Crystal  System  Method  Remark  Result
(111) facet of In2O3 in the bixbyite structure, hydroxylated to 3.4 bridging OH per nm²  In atom (in CH4InO; bonded to O and C, and to 2 O of the surface) of the adsorbed product of the step O-InMe2* + H2O → O-InMe(OH)* + CH4 (earlier: InMe3 binds at O-H and loses Me as CH4), coverage 0.56 × 10¹⁴ cm⁻²  HSE06 ΔSCF on r2SCAN+rVV10 geometries  its lab check passed, but had no case like this; the product may have lower forms  In 3d5/2 relative binding energy (substrate line set to zero) 1.03 eV
bare InP (110) substrate  surface In atom (bonded to H and 3 P; 0.1 Å below the adsorbate-free surface's top heavy atom) beside the adsorbed product of the step H2 → H* + H* (H2 dissociates at a bond to H), coverage 0.68 × 10¹⁴ cm⁻²  r2SCAN ΔSCF on r2SCAN+rVV10 geometries  its lab check passed, but had no case like this; the product may have lower forms  In 3d5/2 relative binding energy (substrate line set to zero) -0.20 eV; initial-state contribution to the In 3d5/2 core-level shift relative to the substrate peak -0.49 eV; final-state relaxation term in BE(In 3d5/2) − BE(substrate In 3d5/2) 0.29 eV